Calculated properties

When a (0001)-oriented surface of copper tin arsenide Cu4Sn3As (space group P3m1, no. 156) is calculated with r²SCAN+rVV10, the surface energy is 0.54 J/m².

When the (010) surface of La23PdO24(O2)12 (space group Pm) is calculated with r2SCAN meta-GGA, the surface energy is 0.92 J/m².

We ran r2SCAN meta-GGA on a (118)-oriented surface of lanthanum platinum silicide LaPt2Si (space group I4_1/amd, no. 141) and found that its surface energy is 1.19 J/m².

When the Pt2MoP7F24 (01-11) surface (space group R3m, no. 160) is calculated with r²SCAN+rVV10, the surface energy is 0.13 J/m².

We ran r2SCAN meta-GGA on a (10-11)-oriented surface of titanium vanadium silicide Ti3V2Si3 (space group P6_3/mcm, no. 193) and found that its surface energy is 2.53 J/m².

When the KBa3Sr2Mn6O18 (10-11) surface (space group P6_3/mcm, no. 193) is calculated with r2SCAN meta-GGA, the surface energy is 0.99 J/m².

We ran r2SCAN meta-GGA on a (01-18)-oriented surface of Sc2HfTaOs4 intermetallic (space group R-3m, no. 166) and found that its surface energy is 2.83 J/m².

We ran r²SCAN+rVV10 on the 2H-NbS2 (0001) surface (space group P6_3/mmc, no. 194) and found that its surface energy is 0.20 J/m².

When a (311)-oriented surface of SmPt4In intermetallic (space group F-43m, no. 216) is calculated with r2SCAN meta-GGA, the surface energy is 1.45 J/m².

When a (123)-oriented surface of lithium manganese palladium sulfide LiMnPd14S16 (space group Cm, no. 8) is calculated with r2SCAN meta-GGA (remark: may be polar), the surface energy is 0.84 J/m².

When a (012)-oriented surface of yttrium molybdenum nitride YMoN2 (space group Pnma, no. 62) is calculated with r2SCAN meta-GGA, the surface energy is 1.83 J/m².

When the ilmenite-type CaPbO3 (01-12) surface is calculated with r2SCAN meta-GGA, the surface energy is 0.95 J/m².

We ran r2SCAN meta-GGA on the B4O3N2 (010) surface (space group Cm, no. 8) and found that its surface energy is 2.18 J/m².

When the (101) surface of Ru3OsGeSi3 (space group P21) is calculated with r2SCAN meta-GGA (remark: may be polar), the surface energy is 2.18 J/m².

We ran r²SCAN+rVV10 on the (11-22) surface of Sc3Nb2Bi3 (space group P63/mcm) and found that its surface energy is 1.30 J/m².

We ran r2SCAN meta-GGA on a (11-2)-oriented surface of tungsten beryllium boride W4BeB4 (space group C2/m, no. 12) and found that its surface energy is 2.44 J/m².

We ran r2SCAN meta-GGA on the (001) surface of CaNd2Os3Si9 (space group Cmmm) and found that its surface energy is 1.05 J/m².

When the Bi3B4Br5 (3-2-12) surface (space group R3, no. 146) is calculated with r²SCAN+rVV10 (remark: perhaps lowered by a distortion), the surface energy is 0.22 J/m².

When the (NH4)3Zn5In2F15 (201) surface (space group C2, no. 5) is calculated with r2SCAN meta-GGA, the surface energy is 0.41 J/m².

When a (10-10)-oriented surface of Mg2Ni3Pt intermetallic (space group P6_3/mmc, no. 194) is calculated with r2SCAN meta-GGA, the surface energy is 1.55 J/m².

When the Ti2FeCo3GaGe (0001) surface (space group P3m1, no. 156) is calculated with r2SCAN meta-GGA, the surface energy is 1.76 J/m².

We ran r2SCAN meta-GGA on the (011) surface of TlBa2Ga3Te2Se6 (space group P2/m) and found that its surface energy is 0.22 J/m².

When a (100)-oriented surface of cesium cadmium sulfide Cs2Cd3S4 (space group Pnma, no. 62) is calculated with r²SCAN+rVV10 (remark: may be polar), the surface energy is 0.59 J/m².

We ran r2SCAN meta-GGA on the Hf3Ge2Nb2N4 (0001) surface (space group P-6m2, no. 187) and found that its surface energy is 1.10 J/m².